DFT results

ordered MoSe0.5Te1.5 in Imm2, under biaxial strain of +1% in the (010) plane by DFT-LDA => E(ε) − E(0) 2.556 meV atom⁻¹, average in-plane normal stress (+ tensile, − compressive) 1.725 GPa